First-principles data

1. Ti3C2Ta (P63/mmc): GGA-PBEsol energy of formation -0.63 eV per atom
2. GaB4N4P (R3m): r²SCAN energy of formation -0.52 eV per atom
3. orthorhombic ScIr2AgB2 (Cmmm, no. 65): PET-OMat-S (machine-learned potential) energy of formation -0.26 eV per atom
4. rhombohedral Cd2HgO3 (R-3m, no. 166): SevenNet-0 (machine-learned potential) energy of formation -0.84 eV per atom
5. tetragonal Pb3SnTe4 (P4/mmm, no. 123): mBEEF energy of formation -0.37 eV per atom
6. SrCaAgP (F-43m): MACE-MPA-0 (machine-learned potential) energy of formation -0.62 eV per atom
7. monoclinic Cs2NaGaI4 (P2/m, no. 10): r²SCAN+SOC energy of formation -1.40 eV per atom
8. tetragonal La2ScAg (P4mm, no. 99): SCAN energy of formation -0.13 eV per atom